ωB97M-V/SMD//B3LYP-D4 with no outer waters gives the aqueous ligand substitution [TeF4(H2O)] + F⁻ → [TeF5]⁻ + H2O (remark: this method missed its lab check; the method's mean absolute error on like measurements is 8.1 log units) a log K for binding at 25 °C of 20.5 and a ΔG°_rxn(25 °C) of -116.7 kJ/mol.